1. orthorhombic Rh2PtAl in Cmmm: r2SCAN ε2^inter(3 eV) 12, ε2^inter(5 eV) 5.5
2. orthorhombic RbAgSe4 in P212121: r2SCAN+rVV10 energy separation between the two highest valence bands 0.00 eV
3. TlOsHCl6 in Cm: r2SCAN+rVV10 occupation n_6s per Tl atom 2.0, centre of gravity of the occupied Tl 6s states with respect to the top of the valence band -4.02 eV, occupation n_6p per Tl atom 0.7, occupation n_5d per Os atom 6.1, centre of gravity of the occupied Os 5d states with respect to the top of the valence band -3.47 eV, occupation n_1s per H atom 0.5
4. monoclinic copper(I) hexafluoroarsenate in C2/m: HSE06 theoretical band gap Eg 1.32 eV
5. orthorhombic Li9Ge4 in Cmcm: r2SCAN mean imaginary dielectric constant ε₂ due to interband transitions at wavelengths of 800 to 2500 nm 17
6. tetragonal Sr2Rh3IrGe4 in P-4m2: r2SCAN 11 component of the elastic stiffness tensor in Voigt notation 206 GPa, 12 component of the elastic stiffness tensor in Voigt notation 78.7 GPa, 13 component of the elastic stiffness tensor in Voigt notation 55.6 GPa, 33 component of the elastic stiffness tensor in Voigt notation 105 GPa, 44 component of the elastic stiffness tensor in Voigt notation 64.6 GPa, 66 component of the elastic stiffness tensor in Voigt notation 90.8 GPa
7. tetragonal La2ScPd4Ga3 in P-4m2: r2SCAN mean Bader atomic volume of lanthanum 22.6 Å³, mean Bader atomic volume of scandium 12.1 Å³, mean Bader atomic volume of palladium 23.1 Å³, mean Bader atomic volume of gallium 17.5 Å³
8. rhombohedral YGaO3 in R-3c: r2SCAN shifted to the HSE06 gap long-wavelength limit of the optical refractive index n∞ 1.99, ε∞ 3.95, refractive index n (λ = 589 nm) 2.02, Δn(λ → ∞) 0.073, refractive-index anisotropy at 589 nm 0.075, constringence 48